wurtzite ZnO with lanthanum substituted on 4.17% of cation sites and a compensating cation-vacancy concentration of 2.08% of cation sites, σ = 0, Zn45La2O48 SQS (one configuration), homogeneous P reversal, wurtzite → h-BN-like → inverted wurtzite by HSE06 on r²SCAN+rVV10 geometries (remark: not checked against measurements) -> activation barrier for ferroelectric switching 138.2 meV per formula unit